DFT results

| Formula | Symmetry | System | Theory | Remark | Result |
|---|---|---|---|---|---|
| boron nitride | F-43m | V_B-V_N, charge +2, spin 1, about C3v symmetry, nucleus: B with 4 N at 1.53 to 1.58 Å, 1.53 Å from the atom with the most spin, mean of 3 alike | HSE06 | in a test radical the isotropic part was over 25% off the all-electron value | ¹¹B isotropic HFCC -8.22 MHz; ¹¹B anisotropic hyperfine constant b (A∥ = a + 2b) 1.12 MHz |
| low quartz (silica) | - | B_Si-B_Si, charge -1, spin 1/2, about C1 symmetry, nucleus: B with 4 O at 1.42 to 1.61 Å, part of the defect, 1.61 Å from the atom with the most spin | PBEsol on HSE06 geometries | - | ¹¹B isotropic HFCC -12.5 MHz; ¹¹B anisotropic hyperfine constant b (A∥ = a + 2b) 2.38 MHz; nuclear quadrupole coupling constant of ¹¹B 1.03 MHz; N↑ − N↓ in the atom's Voronoi cell -0.010 electrons |
| zinc-blende Si0.5Ge0.5 | F-43m | B_Si-V_Si, an ordered alloy, charge 0, spin 1/2, about Cs symmetry, nucleus: B with 4 Ge at 2.07 to 2.18 Å, part of the defect, 6.01 Å from the atom with the most spin | DD-PBE0 on HSE06 geometries | - | ¹¹B isotropic HFCC 0.76 MHz; ¹¹B anisotropic hyperfine constant b (A∥ = a + 2b) 0.57 MHz; nuclear quadrupole coupling constant of ¹¹B 0.51 MHz; N↑ − N↓ in the atom's Voronoi cell 0.006 electrons |